Ag1 Cl3 Co1 (No. 15) was studied in r2SCAN+U+rVV10, where its total magnetic moment per atom equals 0.0 μB per atom.
Within r2SCAN+U, Cr2 Fe1 Na1 O8 (No. 12) is found to have a total magnetic moment per atom of 0.0 μB per atom.
Within r2SCAN+U, Ni3Mn(PO4)4 (Pm) is found to have a total magnetic moment per atom of 0.3 μB per atom.
Within r2SCAN, Cl1 O3 Pu1 Ti1 (No. 12) is found to have a total magnetic moment per atom of 0.8 μB per atom.
Ir12 Mn3 Rh1 (No. 123) was studied in r2SCAN, where its total magnetic moment per atom equals 0.0 μB per atom.
Within r2SCAN+rVV10, Ba2 Bi3 O2 Sr5 (No. 139) is found to have a total magnetic moment per atom of 0.1 μB per atom.
La2 Mn1 N1 Zn1 (No. 123) was studied in r2SCAN, where its total magnetic moment per atom equals 0.0 μB per atom.
Ba12 Ga1 S20 Si3 (No. 6) was studied in r2SCAN+rVV10, where its total magnetic moment per atom equals 0.0 μB per atom.